{"formula": "VMn", "sg": "Pm-3m", "case": "(111) surface, ending in Mn over V and, on the other side, ending in V over Mn", "xc": "r2SCAN meta-GGA", "mean surface energy γ [J m⁻²]": 2.60, "mean surface stress (f_xx + f_yy)/2 (tension positive) [N/m]": 0.2}
{"formula": "CuTe2", "sg": "Pa-3", "case": "(100) surface, ending in Te over Cu", "xc": "r2SCAN meta-GGA", "displacement of surface tellurium atoms away from the middle of the slab [Å]": 0.06}
{"formula": "Mg2AsN3", "sg": "Cmc21, no. 36", "case": "oxygen on the nitrogen site (O_N), Wyck. 8b, frac. coords. 0.15 0.19 0.41", "xc": "HSE06 hybrid DFT", "(+1/-1) charge transition level above the VBM [eV]": 3.12, "(+1/-1) charge transition level below the CBM [eV]": 0.98}
{"formula": "Ca4GeN4", "sg": "P21/c, no. 14", "case": "oxygen on the nitrogen site (O_N), Wyckoff position 4e at (0.09, 0.75, 0.51)", "xc": "r2SCAN with HSE06 band edges", "(+1/0) charge transition level above the VBM [eV]": 2.43, "(+1/0) charge transition level below the CBM [eV]": 0.02}